Simulation summary

crystal & system & theory & remark & molecular adsorption energy, E(surface + molecule) − E(surface) − E(molecule) [eV] \\
\hline
amorphous HfO2 surface with an OH density of 6.7 nm⁻² & tetrakis(dimethylamido)hafnium adsorbed on a full inhibitor layer of 1-octanethiol (bound by OctSH + OH* → C8H17S* + H2O; 4.2 per nm²), supercell area of 1.19 nm² & ωB97M-V//r2SCAN+rVV10 & not checked against measurements; one patch of a glass that a learned potential made & -0.76 \\